CuAl₂ (copper dialuminide) [I4/mcm, #140], C_i-N_i defect pair, solutes separated by 4.95 Å in a θ-phase supercell of 96 sites, no host atom adjacent to both, 4 Al next to C and 4 Al next to N by r²SCAN (remark: not checked against measurements; may not be converged with the k-mesh) => binding energy Eb (positive values indicate an attractive interaction) -0.021 eV
Al (aluminium) [Fm-3m, #225], Mn_Al–F_Al pair (with F off-center), 108-site supercell, pair separation 3.32 Å, lattice-site separation 2.82 Å, 1 common host neighbor, F coordinated by 3 Al by RPBE on rescaled r2SCAN geometries (remark: the same calculation in r2SCAN missed its lab check on indium's pairs in Cu and Ag; takes r2SCAN's k-mesh correction, which is too large for this functional; may include binding to the vacancy beside F; may not be converged with the k-mesh) => binding energy Eb (positive values indicate an attractive interaction) -0.089 eV
one W atom on a perfect, vacancy-free 1T-TiS₂ ML sheet (freestanding) by HSE06+rVV10 on r2SCAN+rVV10 geometries (remark: the same calculation in r2SCAN+rVV10 missed its lab check; a lower state that displaces an atom of the sheet isn't counted) => binding energy at the most stable site, relative to the free atom (positive = bound) 5.28 eV
one K adatom on free-standing 1L 1H-MoS₂ with one substitutional Nb (Nb_Mo) by RPBE on r2SCAN+rVV10 geometries (remark: the same calculation in r2SCAN+rVV10 missed its lab check) => binding energy at the most stable site, relative to the free atom (positive = bound) 3.14 eV, ETS − E_free atom for penetration through the sheet 9.03 eV, energy of the lowest-energy site referenced to the adatom on the pristine sheet -1.92 eV, energy of the penetration transition state referenced to the adatom on the pristine sheet 10.25 eV
one Cs atom on free-standing monolayer 1H-WS2 with two neighbouring empty S columns by r2SCAN+rVV10 (remark: this method missed its lab check) => binding energy at the most stable site, relative to the free atom (positive = bound) 3.31 eV, ETS − E_free atom for penetration through the sheet 3.77 eV, adsorption energy at the most stable site relative to bulk Cs, negative if more stable than the bulk -2.54 eV, energy of the penetration transition state referenced to bulk Cs 4.55 eV, energy of the lowest-energy site referenced to the adatom on the pristine sheet -1.62 eV, energy of the penetration transition state referenced to the adatom on the pristine sheet 5.47 eV
one manganese atom on an unsupported 1H-WSe₂ monolayer with two neighbouring selenium vacancies on the upper side by HSE06+rVV10 on r2SCAN+rVV10 geometries (remark: the same calculation in r2SCAN+rVV10 missed its lab check) => binding energy at the most stable site, relative to the free atom (positive = bound) 3.05 eV, ETS − E_free atom for penetration through the sheet 0.54 eV, energy of the lowest-energy site referenced to the adatom on the pristine sheet -2.78 eV, energy of the penetration transition state referenced to the adatom on the pristine sheet 0.81 eV
one Sr atom on a perfect, vacancy-free 1T-TiS₂ ML sheet (freestanding) by r2SCAN+rVV10 (remark: this method missed its lab check) => binding energy at the most stable site, relative to the free atom (positive = bound) 4.99 eV, ETS − E_free atom for penetration through the sheet 0.25 eV, adsorption energy at the most stable site relative to bulk Sr, negative if more stable than the bulk -3.01 eV, energy of the penetration transition state referenced to bulk Sr 2.23 eV
one Ag atom on free-standing monolayer 1H-MoS2 with two neighbouring S vacancies in the upper face by r2SCAN+rVV10 (remark: this method missed its lab check) => binding energy at the most stable site, relative to the free atom (positive = bound) 2.69 eV, ETS − E_free atom for penetration through the sheet 2.61 eV, adsorption energy at the most stable site relative to bulk Ag, negative if more stable than the bulk 0.48 eV, energy of the penetration transition state referenced to bulk Ag 5.77 eV, energy of the lowest-energy site referenced to the adatom on the pristine sheet -1.82 eV, energy of the penetration transition state referenced to the adatom on the pristine sheet 3.47 eV
Ir (iridium) [Fm-3m, #225], O–O complex, with each O sitting off-centre in its own Ir vacancy,, 108-site supercell, 2.41 Å apart, on lattice sites 2.72 Å apart, sharing no host neighbours, one O beside 2 Ir, one O beside 3 Ir by r²SCAN (remark: this method missed its lab check on indium's pairs in Cu and Ag; may include binding to the vacancy beside O; the interaction reaches far, so further shells and periodic images may matter) => binding energy Eb (positive values indicate an attractive interaction) 0.623 eV
one chlorine atom on suspended graphene containing a single carbon vacancy by rev-vdW-DF2 on r2SCAN+rVV10 geometries (remark: barely checked against measurements) => binding energy at the most stable site (relative to the free atom, positive if bound) 3.29 eV, energy relative to ½ Cl2 (at its deepest site) -1.88 eV
Na adatom on free-standing monovacancy graphene (one C atom missing) by r2SCAN+rVV10 (remark: this method missed its lab check) => binding energy at the most stable site, relative to the free atom (positive = bound) 2.19 eV, ETS − E_free atom for penetration through the sheet 3.44 eV, adsorption energy at the most stable site relative to bulk Na, negative if more stable than the bulk -1.06 eV, energy of the penetration transition state referenced to bulk Na 4.58 eV, energy of the lowest-energy site referenced to the adatom on the pristine sheet -1.27 eV, energy of the penetration transition state referenced to the adatom on the pristine sheet 4.37 eV
lone lead adatom on suspended monolayer 1H-WS₂ with one W vacancy and its entire first S coordination shell of six atoms also vacant by HSE06+rVV10 on r2SCAN+rVV10 geometries (remark: the same calculation in r2SCAN+rVV10 missed its lab check; the empty opening is metastable) => binding energy at the most stable site, relative to the free atom (positive = bound) 7.39 eV, energy of the lowest-energy site referenced to the adatom on the pristine sheet -6.45 eV
one Ta adatom on free-standing 1L 1H-MoS₂ with one substitutional Re (Re_Mo) by HSE06+rVV10 on r2SCAN+rVV10 geometries (remark: the same calculation in r2SCAN+rVV10 missed its lab check; a lower state that displaces an atom of the sheet isn't counted) => binding energy at the most stable site, relative to the free atom (positive = bound) 6.12 eV, energy of the lowest-energy site referenced to the adatom on the pristine sheet -3.20 eV
one Zr adatom on free-standing 1L 1H-MoS₂ with one substitutional Nb (Nb_Mo) by rev-vdW-DF2 on r2SCAN+rVV10 geometries (remark: the same calculation in r2SCAN+rVV10 missed its lab check; a lower state that displaces an atom of the sheet isn't counted) => binding energy at the most stable site, relative to the free atom (positive = bound) 4.60 eV, energy of the lowest-energy site referenced to the adatom on the pristine sheet -1.20 eV
single Au atom on free-standing graphene with an O-doped divacancy (4 rim C atoms replaced by O) by rev-vdW-DF2 on r2SCAN+rVV10 geometries (remark: the same calculation in r2SCAN+rVV10 missed its lab check) => binding energy at the most stable site, relative to the free atom (positive = bound) 1.07 eV, ETS − E_free atom for penetration through the sheet 1.30 eV, energy of the lowest-energy site referenced to the adatom on the pristine sheet -0.70 eV, energy of the penetration transition state referenced to the adatom on the pristine sheet 1.68 eV
lone nickel adatom on suspended monolayer 1H-MoS₂ with one Mo vacancy and its entire first S coordination shell of six atoms also vacant by RPBE on r2SCAN+rVV10 geometries (remark: the same calculation in r2SCAN+rVV10 missed its lab check; the empty opening is metastable) => binding energy at the most stable site, relative to the free atom (positive = bound) 4.95 eV, energy of the lowest-energy site referenced to the adatom on the pristine sheet -2.30 eV
single Cu atom on freestanding monolayer h-BN with a tetravacancy (one N and its three nearest neighbours missing) by rev-vdW-DF2 on r2SCAN+rVV10 geometries (remark: the same calculation in r2SCAN+rVV10 missed its lab check) => binding energy at the most stable site, relative to the free atom (positive = bound) 4.33 eV, energy of the lowest-energy site referenced to the adatom on the pristine sheet -3.99 eV
Cu (copper) [Fm-3m, #225], Si_Cu-O_i pair, cell with 108 lattice sites, defect–defect distance 4.02 Å, 1 bridging host atom, O 6-fold coordinated to Cu by RPBE on rescaled r2SCAN geometries (remark: not checked against measurements) => binding energy Eb (positive values indicate an attractive interaction) 0.020 eV
one Mo atom on free-standing monolayer 1H-MoS2 with Re in place of one Mo by rev-vdW-DF2 on r2SCAN+rVV10 geometries (remark: the same calculation in r2SCAN+rVV10 missed its lab check; a lower state that displaces an atom of the sheet isn't counted) => binding energy at the most stable site, relative to the free atom (positive = bound) 3.52 eV, energy of the lowest-energy site referenced to the adatom on the pristine sheet -1.81 eV
single In atom on free-standing graphene with an N-doped divacancy (4 rim C atoms replaced by N) by HSE06+rVV10 on r2SCAN+rVV10 geometries (remark: the same calculation in r2SCAN+rVV10 missed its lab check) => binding energy at the most stable site, relative to the free atom (positive = bound) 3.90 eV, ETS − E_free atom for penetration through the sheet -2.89 eV, energy of the lowest-energy site referenced to the adatom on the pristine sheet -2.96 eV, energy of the penetration transition state referenced to the adatom on the pristine sheet -1.95 eV
one Co atom on an ideal, vacancy-free InSe ML membrane (freestanding) by rev-vdW-DF2 on r2SCAN+rVV10 geometries (remark: the same calculation in r2SCAN+rVV10 missed its lab check) => binding energy at the most stable site, relative to the free atom (positive = bound) 3.36 eV, ETS − E_free atom for penetration through the sheet -2.26 eV
lone sodium adatom on suspended monolayer 1H-WS₂ with one W vacancy and its entire first S coordination shell of six atoms also vacant by rev-vdW-DF2 on r2SCAN+rVV10 geometries (remark: the same calculation in r2SCAN+rVV10 missed its lab check; the empty opening is metastable) => binding energy at the most stable site, relative to the free atom (positive = bound) 2.95 eV, energy of the lowest-energy site referenced to the adatom on the pristine sheet -2.19 eV
one Ru atom on a perfect, vacancy-free 1T-PtSe₂ ML sheet (freestanding) by HSE06+rVV10 on r2SCAN+rVV10 geometries (remark: the same calculation in r2SCAN+rVV10 missed its lab check; may not be converged) => binding energy at the most stable site, relative to the free atom (positive = bound) 3.03 eV, ETS − E_free atom for penetration through the sheet -1.91 eV
one Zn atom on a perfect, vacancy-free 1T-PtSe₂ ML sheet (freestanding) by rev-vdW-DF2 on r2SCAN+rVV10 geometries (remark: the same calculation in r2SCAN+rVV10 missed its lab check; may not be converged) => binding energy at the most stable site, relative to the free atom (positive = bound) 0.40 eV, ETS − E_free atom for penetration through the sheet 1.73 eV